GaN, Ge substitutional on Ga neighboring a Mn substitutional on Ga (GeGa–MnGa), net spin 3 μB at charge +2 and 4 μB at charge +1 | HSE06 + one-dimensional multiphonon theory (remark: the pair isn't bound at some charges; such values missed their lab check badly, and real capture can be far faster) | hole trapping cross-section at room temperature, direct multiphonon mechanism, trap charge +1 before capture: 8.9e-17 cm² | hole trapping cross-section at 150 K, direct multiphonon mechanism, trap charge +1 before capture: 2.1e-17 cm² | hole trapping cross-section at 450 K, direct multiphonon mechanism, trap charge +1 before capture: 1.6e-16 cm² | nonradiative hole capture coefficient at room temperature, direct multiphonon emission, for a centre initially in charge state +1: 9e-10 cm³/s | activation energy of the hole capture cross section near 300 K for charge state +1: 0.04 eV